Simulation summary

r2SCAN predicts that LuAcWO6 in P2_1/m, no. 11 has a mass per unit volume of 8.34 g/cm^3 and a cohesion energy of 6.93 eV/atom.